First-principles data

Cl8CsRb (space group Pc) by HSE06@PBE -> calculated band gap 3.85 eV